Simulation summary

When Va_Sn[0] in AgSn₂ [Fm3̄m] (24-atom supercell, Ag-rich conditions) is calculated with GGA-PBEsol (remark: doubtful: it includes the strain energy of another functional's geometry), the E_form is 0.82 eV.

When a (010) slab of HZO [P2₁/m] (5.4-Å-thick slab) is calculated with GGA-PBEsol, the CBM depth below vacuum is 2.79 eV.

We ran DFT-LDA on a (112̄0)-oriented film of MgAl (approximately 9 Å thick, {110} in cubic notation) and found that its electronic DOS in a window of about ±0.2 eV centered on the Fermi energy is 0.410 states/eV per atom.

When a freestanding sheet of C₂As₂Te [P3̄m1] (2 ML) is calculated with r2SCAN+D3(BJ), the cleaving energy is 0.47 J/m².